Computed values

At the PBEsol level, RbMg4Sb3 [P4/mmm, tetragonal] (-0.5% uniaxial strain along [001]) shows an electron effective mass of 0.36 electron masses. At the HSE06 level, NaSrSb [P63/mmc] (remark: doubtful: the gap is so narrow that the bands may be inverted) shows an electron effective mass of 0.11 electron masses. At the r²SCAN level, AlAgMo2O8 [P-3m1, trigonal] (on the lattice of ScAgMo2O8) shows an electron effective mass of 2.21 electron masses. According to WC, Cd2ZnS2Se [P3m1, trigonal] has an electron effective mass of 0.09 electron masses. According to r2SCAN+D3(BJ), C2H6Hg [P21/c] (remark: doubtful) has an electron effective mass of 1.21 electron masses. At the EV93 level, C6H12N2PdS4 [P-1, triclinic] (remark: doubtful) shows an electron effective mass of 6.65 electron masses. At the r²SCAN level, Cd3HgSe2Te2 [Amm2, orthorhombic] shows an electron effective mass of 0.05 electron masses. According to r²SCAN, CuGaSiTe4 [I-4] (on the lattice of CuInSiTe4) has an electron effective mass of 0.23 electron masses. At the HSE06+D3 level, CO2 [P42/mnm] (at 8 GPa) shows an electron effective mass of 0.77 electron masses. At the HSE06 level, NaLiGeTeO6 [R3, rhombohedral] (+1% biaxial strain in the (0001) plane) shows an electron effective mass of 0.47 electron masses. At the rVV10 level, C4H9N7 [P2_1/m, monoclinic] (at 6 GPa) shows an electron effective mass of 2.82 electron masses. At the r2SCAN+D3(BJ) level, C14H12O8S4 [P-1] (at 3 GPa) (remark: doubtful) shows an electron effective mass of 3.69 electron masses.